Computed values

We ran DFT-r2SCAN on Ti substituting for Ni at the Σ7 (321)[-111] symmetric tilt grain boundary in CsCl-type NiAl (substituting for Ni 0.6 Å from the boundary plane, one solute atom per 0.92 nm²) (remark: not checked against measurements) and found that its E$_{seg}$ relative to a substitutional site in bulk NiAl (negative if bound) is -0.22 eV.